First-principles data

Q: What does PBEsol+SOC give for Ca2ThTe2S2 (space group Cmmm) (remark: doubtful: it includes the strain energy of another functional's geometry)?
A: The enthalpy of mixing ΔH$_{mix}$ from the Cmmm end members Ca$_{2}$ThTe$_{4}$ and Ca$_{2}$ThS$_{4}$ is 37.14 meV/atom.